Calculated properties

| Formula | Symmetry | System | Functional | Remark | Result | experimental value |
|---|---|---|---|---|---|---|
| Pd2AuZn | P4/mmm | neutral Au-on-Zn antisite, 32-atom cell | r2SCAN | - | mean outward NN displacement Δr around the defect 0.097 Å; max. displacement of host atoms 0.097 Å | - |
| Co$_6$Pd | I4/mmm | (100) surface, film 6.3 angstroms in thickness | PBEsol | - | magnetic moment 1.55 μB/atom | - |
| ordered Hf$_{0.5}$Ti$_{0.5}$S$_{1.5}$Se$_{0.5}$ | Cm | P-for-S substitution (site 6 of 6), on 1 of 18 sublattice sites | r2SCAN+D3(BJ) | - | lattice parameter a 13.22 Å; b 3.556 Å; c 12.31 Å; ⟨d⟩ from the doped site to its 3 NNs 2.457 Å; ΔV$_{atom}$/V$_{atom}$ -1.155 % | - |
| La$_2$Sc | - | (110) film, about 10 Å thick, with cerium in place of the outermost lanthanum | PBEsol+SOC | - | electronic DOS in a window of about ±0.2 eV centered on the Fermi energy 3.491 states/eV per atom; highest spin moment of any atom 0.674 μB; largest magnitude of the atomic orbital moment μ$_L$ 0.428 μB | - |
| Cs$_2$TlMnCl$_6$ | Fm$\bar{3}$m | neutral vacant Mn site, 40-atom host supercell | r2SCAN-L | - | electronic DOS in a window of about ±0.4 eV centered on the Fermi energy 0.054 states/eV per atom; DOS spin polarization near E$_F$ 54.93 %; cell spin magnetic moment 15 μB; highest spin moment of any atom 4.404 μB | - |
| RbCl | R3m | S substituting for Cl (site 2 of 2), 12.5% S | CAM-B3LYP | doubtful | computed width of the largest electronic gap close to E$_F$ 5.182 eV | undoped RbCl (rocksalt, Fm-3m): band gap = 8.2 eV (80 K, direct, Γ15(3/2)-Γ1 interband threshold, optical absorption) |
| A15 V$_3$Ir | - | Sn-for-vanadium substitution, on 1 of 24 sublattice sites | r2SCAN+D3(BJ)+SOC | - | electronic DOS in a window of about ±0.4 eV centered on the Fermi energy 0.713 states/eV per atom | - |
| LaTaO4 | Cmc21 | C substituting for O (site 3 of 4), 1 in 16 | r2SCAN | - | computed energy separation between the highest filled and lowest empty states 1.169 eV | - |